First-principles data

rhombohedral Hg4CdSeTe4(11-20) slab in R3m, no. 160, 6.8 Å thick; GGA-PBEsol; surface energy: 0.21 J/m2
monoclinic MgCd2ZnTe4 in Cm, no. 8; GGA-PBE; mean electron mass: 0.09 m_e
tetragonal Si5C in I-4m2, no. 119; GGA-PBEsol; volume: 16.3 Å³/atom
orthorhombic In2TeS(100) slab in Pmn21, no. 31, 4.3 Å thick; HSEsol; ionization energy: 6.03 eV